First-principles data

Formula & Symmetry & System & Method & Remark & Result \\
\hline
KLaZr2O6 & C2/m & - & hybrid DFT (HSE06) & - & theoretical smallest direct gap 5.270 eV \\
In3AlN4 & Cm & - & DFT (LDA) & - & theoretical smallest direct gap 0.381 eV \\
thiourea (thiocarbamide) phase VI & Pnma & at 1 gigapascals & HSE06+D3 & - & theoretical smallest direct gap 4.555 eV; hole mass (harmonic mean over directions) 1.879 m_e \\
C10H12N2O8S2 & P-1 & -1% biaxial strain parallel to (001) & r2SCANh & - & theoretical smallest direct gap 4.768 eV \\
Ga3AlPAs3 & P3m1 & - & B3PW91 & - & theoretical smallest direct gap 2.058 eV \\
Sr2MgO2I2 & C2/m & +2% biaxial strain parallel to (001) & mBJ & - & theoretical smallest direct gap 4.861 eV \\
HgMg3Se3Te & P3m1 & - & hybrid DFT (HSE06) & - & theoretical smallest direct gap 1.287 eV \\
La2CF2 & R-3m & - & r2SCANh & - & theoretical smallest direct gap 1.544 eV \\
PbCdSe2 & P3m1 & at 4 gigapascals & CAM-B3LYP & - & theoretical smallest direct gap 3.926 eV \\
CaZrSeO6 & P312 & - & DFT (r2SCAN) & - & theoretical smallest direct gap 2.721 eV \\
zinc-blende manganese mononitride & F-43m & - & hybrid DFT (HSE06) & doubtful & theoretical smallest direct gap 0.492 eV \\
Mg3CdSn2O6 & P4mm & - & r2SCAN+rVV10 & doubtful: the gap is so narrow that the bands may be crossed or inverted & theoretical smallest direct gap 1.373 eV \\
TeSe3O & P1 & +4.5% uniaxial strain along [010] & hybrid DFT (HSE06) & - & theoretical smallest direct gap 1.952 eV \\
ordered Sr0.5Ca0.5S2 & C2/m & - & hybrid DFT (HSE06) & - & theoretical smallest direct gap 1.463 eV \\
PbZn4S3Se2 & R3m & - & CAM-B3LYP & - & theoretical smallest direct gap 4.527 eV \\
C6H14N2Te10 & P-1 & -0.8% uniaxial strain parallel to [100] & AK13 & - & theoretical smallest direct gap 1.185 eV \\
LaCuS2 & P63/mmc & - & DFT (r2SCAN) & - & theoretical smallest direct gap 2.561 eV \\
Cs6BiSbS6 & R3m & - & hybrid DFT (HSE06) & - & theoretical smallest direct gap 3.066 eV; median energy of the optical transitions 6.914 eV \\
TlGaSSe & P3m1 & +1.5% uniaxial strain along [1-100] & B1WC & - & theoretical smallest direct gap 0.919 eV \\
YZrNO2 & I212121 & at 8 gigapascals & optB86b-vdW & - & theoretical smallest direct gap 2.735 eV \\
CH7Ga3O & P-1 & - & r2SCAN0 & - & theoretical smallest direct gap 4.698 eV \\
CoTeCl & C2/m & - & DD-RSH-CAM & - & theoretical smallest direct gap 2.184 eV \\
trilithium niobate (Li3NbO4) & I-42m & - & DD-r2SCANH & - & theoretical smallest direct gap 8.674 eV \\
Ag4CuAuNb2Te8 & I-4m2 & at 1.5 GPa & DFT-PBEsol & - & theoretical smallest direct gap 1.176 eV \\